Calculated properties

At the PBEsol ΔSCF on r²SCAN+rVV10 geometries level, an O atom (in C5H13O2Si; bonded to C and Si, and to Hf of the surface; one of 2 alike) of the adsorbed product of the step O-H* + Si(nPr)(OMe)3 → O-Si(nPr)(OMe)2* + MeOH on hydroxylated m-HfO₂(1̄11) slab with 2.3 singly coordinated and 2.3 bridge-bonded OH groups per nm² of surface (adsorbed at a surface density of 0.76 × 10¹⁴ per cm²) (remark: not checked against measurements; the product may have lower forms) shows a core-level O 1s binding-energy shift (relative to O bonded to C and Si in gaseous Si(nPr)(OMe)3) of -0.49 eV.
According to r²SCAN ΔSCF on r²SCAN+rVV10 geometries, an O atom (in C5CrO5; bonded to C) of the adsorbed product of the step Cr(CO)6 → Cr(CO)5* + CO on hydroxylated α-cristobalite SiO₂(101) (single silanols, 4.9 OH/nm²) (adsorbed at a surface density of 0.61 × 10¹⁴ per cm²) (remark: not checked against measurements; the product may have lower forms) has an O 1s core-level shift (CLS) from the line of O bound to C in gas-phase Cr(CO)₆ of -1.66 eV, an initial-state contribution to the O 1s core-level shift relative to O bonded to C in gas-phase Cr(CO)₆ of -1.13 eV and a final-state relaxation contribution to the O 1s chemical shift from oxygen bonded to carbon in the free Cr(CO)₆ molecule of -0.53 eV.
According to HSE06 ΔSCF on r²SCAN geometries, a Ga–H defect pair (Ga_Mg–Hᵢ) in rocksalt magnesium monoxide (charge -2, atom: O with 5 Mg at 1.90 to 2.24 Å and 1 Ga at 2.32 Å, 2.1 Å from the defect) (remark: such values missed their lab check) has a binding-energy shift of the O 1s photoemission peak from its position in the defect-free material of -2.02 eV.
At the r²SCAN ΔSCF on HSE06 geometries level, an O atom (bonded to 1 Si at 1.62 Å and 2 Hf at 2.06 to 2.34 Å; 4.0 Å from the defect's centre; 0.9 Å into the amorphous HfO2 from the interface) at an O vacancy with added H (charge +1; 1.2 Å into the amorphous HfO2 from the interface) in a stack of amorphous HfO₂ film on amorphous SiO₂ (remark: atoms' shifts narrowly missed their lab check; one small model of the interface) shows an O 1s core-level shift relative to the same atom in the defect-free structure of 0.36 eV.
According to HSE06 ΔSCF, an O atom (bonded to 2 Si at 1.59 to 1.70 Å with an angle of 151°; 3.8 Å from the defect's centre; 0.2 Å into the Si from the interface) at a Si vacancy (charge +1; spin moment 1 μB; 3.4 Å into the Si from the interface) in a stack of model 3 of the SiO₂/Si(001) interface (remark: atoms' shifts narrowly missed their lab check; one small model of the interface; the mean of any spin-split line; atoms move off their sites; the defect has rebonded away from its first site; includes this model's interface dipole) has a ΔBE(O 1s) vs. the interior mean of defect-free amorphous SiO₂ of 0.03 eV.
According to r²SCAN ΔSCF, an O atom (neighbours Zn at 1.91 Å (which has 4 O), Zn at 1.97 Å (5 O), Zn at 2.05 Å (5 O), In at 2.06 Å (5 O)) in amorphous In-Ga-Zn oxide (In:Ga:Zn = 5:1:6) (defect-free, quenched sample 5) (remark: not checked against measurements; a learned potential made the glass) has a ΔBE(O 1s) relative to the O mean in the defect-free film of 0.18 eV.
According to PBEsol ΔSCF on r²SCAN+rVV10 geometries, an O atom (in a molecule with no bond to the surface; bonded to H and C; accepting an H bond from N, donating an H bond to N) of intact adsorbed EtCOOH on β-Si₃N₄ (0001) facet functionalized with NH₂ at 6.0/nm² and NH at 6.0/nm² (adsorbed at a surface density of 0.67 × 10¹⁴ per cm²) (remark: not checked against measurements) has a core-level O 1s binding-energy shift (relative to O bonded to H and C in gaseous EtCOOH) of -3.32 eV.
According to HSE06 ΔSCF, an O atom (bonded to 1 Zn at 1.93 Å, 2 Ga at 1.99 to 2.10 Å and 1 In at 2.14 Å; 2.4 Å from the defect's centre; 3.9 Å into the amorphous InGaZnO4 from the interface) at an O vacancy (charge 0; 3.9 Å into the amorphous InGaZnO4 from the interface) in a stack of amorphous Al₂O₃ film on amorphous InGaZnO₄ (remark: atoms' shifts narrowly missed their lab check; one small model of the interface; includes a wider rearrangement of the stack) has a ΔBE(O 1s) vs. the interior mean of defect-free amorphous InGaZnO₄ of -0.25 eV.
At the HSE06 ΔSCF level, an O atom (bonded to 2 Si at 1.61 to 1.68 Å with an angle of 125°; 2.5 Å from the defect's centre; 0.9 Å into the amorphous SiO2 from the interface at the Si face (0001) of 4H-SiC) at an O vacancy with added H (charge +1; 0.8 Å into the amorphous SiO2 from the interface at the Si face (0001) of 4H-SiC) in a stack of nitrided SiO₂/4H-SiC (polar faces) (remark: atoms' shifts narrowly missed their lab check; one small model of the interface; a lower structure may be missing) shows a ΔBE(O 1s) vs. the interior mean of defect-free amorphous SiO₂ of 0.40 eV.
According to LAK ΔSCF on r²SCAN geometries, an O atom (of a hydroxyl; neighbours Ga at 1.85 Å (which has 4 O), Zn at 2.20 Å (4 O), In at 2.22 Å (5 O); H at 1.015 Å; 1.01 Å from the defect) at interstitial H (charge +1; as a hydroxyl; nearest metals Ga at 2.5 Å, In at 2.7 Å, Zn at 2.7 Å, Zn at 2.7 Å and Zn at 2.9 Å) in amorphous In-Ga-Zn oxide (In:Ga:Zn = 1:1:2) (remark: a learned potential made the glass; without the cell's charged background, about 0.2 eV higher per unit of positive charge) has a ΔBE(O 1s) relative to the O mean in the defect-free film of 1.58 eV.
According to r²SCAN ΔSCF, an O atom (neighbours Zn at 1.89 Å (which has 3 O), Zn at 1.89 Å (4 O), In at 2.00 Å (5 O); 2.52 Å from the defect) at an O vacancy holding one H (charge -1; as H on metal; the missing O was bonded to 2 In and 2 Zn; nearest metals Zn at 1.7 Å, In at 1.8 Å, Zn at 2.0 Å, In at 2.4 Å and In at 3.5 Å) in amorphous mixed oxide of indium, gallium and zinc in the atomic proportions 2:1:3 (remark: not checked against measurements; a learned potential made the glass; it may ionize in a larger cell; metals trap two of the electrons, and in HSE06 such forms are almost never as stable as charge +1; without the cell's charged background, about 0.2 eV higher per unit of positive charge) has a ΔBE(O 1s) relative to the O mean in the defect-free film of -0.53 eV.
According to r²SCAN ΔSCF, an O atom (neighbours Ga at 1.91 Å (which has 4 O), Zn at 2.02 Å (4 O), In at 2.16 Å (6 O), In at 2.37 Å (6 O)) in amorphous mixed oxide of indium, gallium and zinc in the atomic proportions 3:2:1 (undefected host, quenched structure no. 7) (remark: not checked against measurements; a learned potential made the glass) has a ΔBE(O 1s) relative to the O mean in the defect-free film of 0.47 eV.